Simulation summary

cubic K3AsSe3 in P213 | hybrid DFT (HSE06) | calculated band gap 3.0 eV
monoclinic K4O(SO4) in C2 | DFT (r2SCAN) | calculated Eg^dir 2.04 eV
H|Si2Ge4|H at −1.7% strain with 15×10¹² electrons per cm² | LDA (rigid bands) | band gap change due to the Stark effect -184 meV
orthorhombic Ba3O(CO4) in Pnma | hybrid DFT (HSE06) | calculated band gap 5.2 eV